{"compound": "bare tungsten(110)", "system": "reaction C8H17S* + H2O → OctSH + OH* at a full inhibitor layer of 1-octanethiol (bound by OctSH → C8H17S* + ½ H2; 6.1 per nm²), slab cell with a surface area of 1.48 nm²", "method": "r²SCAN+rVV10", "remark": "this method missed its lab check on layers' densities and losses; a higher saddle may lie on the way", "E_TS relative to the separated reactants [eV]": 1.17}